Computed values

HSE06 run on h-BN (No. 194), (N_B + Mg_B) complex, at the measured lattice, charge 0, spin 1/2, about C1 symmetry, nucleus: N with 3 B at 1.43 to 1.44 Å, 2.87 Å from the atom with the most spin finished: net p spin on the atom (in its PAW sphere) = 0.023 electrons
r2SCAN+rVV10//rev-vdW-DF2 run on reaction Mo(N(CH3)2)2* → Mo(CH3NCH2)(N(CH3)2)* + H* on Mo/Si-terminated tetragonal MoSi2(110) (remark: this method puts whole depositions too far uphill) finished: reaction energy (each species adsorbed separately) = 0.03 eV
HISS run on H_i near the HfO2/InP(001) interface with In termination, 6.2 Å into the InP from interface 2, the lower cation-terminated (001) face of InP against HfO2, bonded to 1 P at charge +1, bonded to 1 In at charge -1 (remark: one site in one model; a metastable level in HSE06; its depth differs with its charge; the same calculation in HSE06 missed its lab check) finished: transition level above valence band of InP (0/-1) = 1.13 eV
HSE06 run on 4H-SiC, (Ti_Si + Be_Si) complex, on a hexagonal Si lattice site and a quasi-cubic Si lattice site, respectively, total spin moment 2 μB in the 0 charge state and 1 μB in the -1 charge state (remark: the spin is unsure; such energies were too low in their lab check) finished: vertical emission energy if radiative (electron capture at charge 0) = 2.21 eV, vertical photoionization energy (electron release from charge -1) = 3.06 eV, vertical emission energy if radiative (hole capture at charge -1) = 0.08 eV, vertical photoionization energy (hole release from charge 0) = 0.93 eV
rev-vdW-DF2 run on SiH2I2* on Si-terminated Mo3Si(110) precovered by N(CH3)2* at 3.7 nm⁻², in-plane cell area 1.35 nm² (remark: this method missed its lab check on clean surfaces; the layer rearranges into a higher form than its reference, and a lower one may exist; the search may have missed a lower arrangement of the layer) finished: adsorption energy (negative if bound) = -1.30 eV
binary-encounter-Bethe (BEB) theory on G0W0 levels//ωB97X-D3(BJ) run on gaseous Se(iPr), name: isopropylselenium (remark: this method missed its lab check) finished: peak total electron-impact ionization cross section = 13.4 Å²
r2SCAN+rVV10//rev-vdW-DF2 run on SiH2Cl2 adsorbed on Si-terminated IrSi(011) (axes b < a < c) precovered with 7.6 Si per nm², in-plane cell area 1.57 nm² (remark: the same calculation in rev-vdW-DF2 missed its lab check on clean surfaces; an adsorbed state may be short-lived) finished: change in adsorption energy from the clean surface (positive if weaker) = 0.06 eV
LAK on r2SCAN geometries run on amorphous In-Ga oxide (In:Ga = 2:1), O atom (bonded to 2 In and 1 Ga at 1.88 to 2.12 Å), defect-free, quenched sample 4 (remark: such values missed their lab check; a learned potential made the glass) finished: quadrupole coupling C_Q of ¹⁷O = 3.30 MHz
r2SCAN+rVV10 run on (101)-oriented alpha-cristobalite SiO2 with 4.9 Q3 Si-OH surface sites per nm², band of the bend of OH bonded to Si (mixed with the Si-O stretch of OH bonded to Si; 2 modes per cell) at the reacting site before the step O-SiMe3* + ZnEt2 → O-ZnEt* + SiMe3Et (earlier: SiMe3(NMe2) binds at O-H and loses NMe2 as HNMe2), in-plane cell area of 1.6 nm² finished: share of the named motion in the band = 43 %
r2SCAN run on amorphous indium-zinc oxide (2:1 In:Zn), In atom (bonded to 5 O; 3.95 Å from the defect) at interstitial H (charge -1; as H on metal; nearest metals Zn at 1.7 Å, In at 2.1 Å, In at 2.2 Å, In at 3.0 Å and In at 3.0 Å) (remark: such values missed their lab check, which had only other elements; a learned potential made the glass; usually not the lowest form at this charge; the sign means little, as η is near 1) finished: quadrupole coupling C_Q of ¹¹⁵In = -235 MHz, field-gradient asymmetry η = 0.93
CCSD(T)//ωB97X-D3(BJ) run on dissociative electron attachment to gas-phase MoF2Cl4 yielding MoF2Cl3⁻ + Cl (remark: not checked against measurements; a large triples correction) finished: thermochemical threshold energy at 0 K = -2.55 eV
HSE06 run on α-GaN, (Ge_Ga + Fe_Ga) complex, charge 0, spin 2, about C1 symmetry, nucleus: Ge with 4 N at 1.83 to 1.89 Å, part of the defect, 3.22 Å from the atom with the most spin (remark: the isotropic part lacks core polarization) finished: principal ⁷³Ge hyperfine value (smallest in size) = -0.03 MHz, principal ⁷³Ge hyperfine value (middle in size) = 0.12 MHz, principal ⁷³Ge hyperfine value (largest in size) = 0.21 MHz
r2SCAN ΔSCF on r2SCAN+rVV10 geometries run on dimerized Ge(100) (2×1) fully covered by OH/H pairs, one per dimer, with the OH groups in line along one side of the row, surface O atom (bonded to H, and to Zr of the adsorbate; donating an H bond to Cl; level with the adsorbate-free surface's top heavy atom) beside reacted ZrCl4 (split into Cl3HOZr (with OH from the slab, on O) and Cl (on Ge)), 0.78 nm⁻² coverage (remark: its lab check passed, but had no case like this; other products may be lower) finished: core-level O 1s binding energy (from the vacuum level of the adsorbate-free surface, calibrated to one measured line) = 536.00 eV
HSE06 on r2SCAN+rVV10 geometries run on Pca2₁ ZrO2 with Al on 6.25% and Ta on 6.25% of the cation sites, epitaxial constraint: polar phase (001), biaxial strain -2%, orientation of lowest energy for this phase, 1 SQS, Zr28Al2Ta2O64 (remark: not checked against measurements) finished: theoretical band gap (counting any defect levels) = 5.28 eV
HSE06//r2SCAN+rVV10 run on diamond(111), with one H on each top C atom, after replacing 13.7 H per nm² by F, surface area of 0.88 nm² per cell (remark: r2SCAN+rVV10 missed its lab check on level shifts) finished: highest occupied level of the slab's upper half (relative to vacuum) = -8.03 eV
r2SCAN+rVV10//rev-vdW-DF2 run on dissociation of adsorbed CCHCHCHO into adsorbed CHCHCHC and O on Pt(111) (remark: the same calculation in rev-vdW-DF2 missed its lab check) finished: activation barrier from the adsorbed reactant = 1.66 eV
HSE06 on r2SCAN geometries run on InGaZnO4 in the amorphous state, Zn atom (neighbours O at 1.94, 2.01 and 2.04 Å; H at 1.68 Å; nearest metal In at 2.94 Å; 1.68 Å from the defect) at an O vacancy holding one H (charge -1; as H on metal; the missing O was bonded to 3 In and 1 Zn; nearest metals In at 1.7 Å, Zn at 1.7 Å, In at 2.1 Å, In at 2.5 Å and Ga at 3.6 Å) (remark: such values missed their lab check; a learned potential made the glass; it may ionize in a larger cell; metals trap two of the electrons, and in HSE06 such forms are almost never as stable as charge +1) finished: quadrupole coupling C_Q of ⁶⁷Zn = 13.8 MHz, field-gradient asymmetry η = 0.48
r2SCAN run on TiAl (No. 123), L1₀, constant hydrostatic pressure of −2 GPa, tensile loading along [001], remaining stress components relaxed, stress and strain relative to the hydrostatically stretched reference (remark: past the first instability in r2SCAN) finished: volume change (at 35% tensile strain) = 21.5 %, volume change (at 37.5% tensile strain) = 23.5 %, volume change (at 40% tensile strain) = 25.5 %, volume change (at 42.5% tensile strain) = 27.5 %
PBEsol on rescaled r2SCAN geometries run on Al3Zr (I4/mmm), free-standing 0.81 nm diameter [100] nanowire, D023 structure, 12 atoms per repeat, as Al9Zr3, 300 K, current along the wire (remark: not checked against measurements; functionals differ widely on its moments; its moments gain little, and may vanish with more k-points) finished: ballistic conductance = 4.77 G₀, ballistic conductance per cross-sectional area = 0.720 ×10¹⁵ S/m², ratio to the bulk's ballistic conductance per area = 1.63, ratio to the bulk's conductivity (at the same constant relaxation time) = 0.764
RPBE at r2SCAN's lattice run on cubic Y2O3 (No. 206), Al_Y, charge +2, C2 symmetry, local vibrational mode: the 2nd highest of 2, mainly a stretch of O-Al (remark: its lab check passed, but had no case like this; may lie within the host's longitudinal optical band) finished: harmonic wavenumber = 620 cm-1
r2SCAN with semicore states run on a-InGaZnO (In:Ga:Zn = 5:1:3), O atom (bonded to 4 In at 2.11 to 2.14 Å), no defects, quench #6 (remark: such values missed their lab check; a learned potential made the glass) finished: quadrupole coupling C_Q of ¹⁷O = 1.76 MHz
r2SCAN run on Si vacancy with N in place of C beside it near the interface of nitrided SiO2 on the polar faces of 4H-SiC, interface 1, nitrided SiO2 against the Si face ((0001)) of 4H-SiC, 3.2 Å into the 4H-SiC (remark: one site in one model; includes a wider rearrangement of the stack; a broken-symmetry spin state; the same calculation in HSE06 missed its lab check) finished: transition level above valence band of 4H-SiC (+1/0) = 0.00 eV
r2SCAN run on amorphous gallium-zinc oxide (5:1 Ga:Zn), Ga atom (neighbours O at 1.82, 1.84 and 1.90 Å; H at 1.80 Å; nearest metal Ga at 2.70 Å; 1.58 Å from the defect) at an O vacancy holding one H (charge 0; as H on metal; the missing O was bonded to 3 Ga and 1 Zn; nearest metals Ga at 1.6 Å, Ga at 1.9 Å, Ga at 2.0 Å, Zn at 2.6 Å and Ga at 3.5 Å) (remark: a learned potential made the glass; this form is never the stable one in HSE06) finished: net s spin on the atom (in its PAW sphere) = 0.022 electrons, net p spin on the atom (in its PAW sphere) = 0.040 electrons, net d spin on the atom (in its PAW sphere) = 0.019 electrons
harmonic transition-state theory on optB88-vdW//rev-vdW-DF2 run on reaction Ru(MeCp)2* → Ru(cyclo[C(CH2)CHCHCHCH])(MeCp)* + H* on Ru(0001) precovered with 10.1 H per nm², in-plane cell area 1.59 nm² (remark: the same calculation in rev-vdW-DF2 missed its lab check on clean surfaces' barriers; the search may have missed a lower arrangement of the layer; any barrier to entering the layer is left out; may be too fast, as any rise to the separated fragments isn't counted) finished: log10 of the reaction probability per collision from the gas (300 °C, if the layer doesn't block it) = -0.2